RPBE ΔSCF on r²SCAN+rVV10 geometries predicts that a surface Ni atom (bonded to 4 Si, and to I of the adsorbate; 0.1 Å above the adsorbate-free surface's top heavy atom; one of 2 alike) beside intact adsorbed SiI4 on NiSi(010) (clean surface, Pnma indexing, b = shortest axis) (surface coverage 0.89 nm⁻²) (remark: its lab check passed, but had no case like this; the thin slab distorts; the surface is metastable, as it has a lower form; partly dissociated, with a bond stretched by over 18%; its calibration, in a metal, may not carry over; at best metastable, as a reacted form is lower) has a binding energy of the Ni 2p3/2 photoemission line (zero at the Fermi level, calibrated using one measured line) of 852.96 eV.